DFT results

* orthorhombic Na2SiSe3 (#36), -0.5% (001) biaxial strain: HSE CBM effective mass 0.30 m_0